Task: estimate the HSEsol result for GaInO3 in R-3, no. 148.
Answer: calculated bandgap 3.32 eV
When GaInO3 (β-Ga2O3 type, C2/m) is measured, the band gap is 3.3 eV (approximate).

Task: estimate the r²SCAN result for wurtzite InN in P6_3mc, no. 186 (under biaxial strain of +3% in the (0001) plane).
Answer: minimum optical phonon frequency ω_min at the Γ point (imaginary modes negative) 93.19 cm-1

Task: estimate the SCAN result for VTaSi4 in C2/m (remark: doubtful: the average over energy may be far from the value at the Fermi level itself, and can even change the other way).
Answer: average DOS within approximately ±0.2 eV of the Fermi level 0.320 states/eV per atom

Task: estimate the PBE+D3(BJ) result for CdHgSTe in P3m1, no. 156.
Answer: average volume per atom 30.1 Å³/atom

Task: estimate the LDA result for Zr3Si5C8 in P3m1 (+2% uniaxial strain along [0001], other dimensions held).
Answer: electron band mass 0.82 m0

Q: What does GGA-PBE give for FeKTe2 in C2/c, no. 15?
A: The calculated bandgap is 0.27 eV.

Task: estimate the HSE06@PBE result for rock-salt SeSr.
Answer: calculated minimum vertical band gap 3.713 eV
As measured, it has a smallest direct gap of 4.47 eV (NaCl type, single crystal, 2 K, direct gap at X point).

Task: estimate the PBEsol+D3 result for Na2Bi2S3Te in Cm (+1.6% uniaxial strain along [100], other dimensions held).
Answer: electron band mass 0.21 m0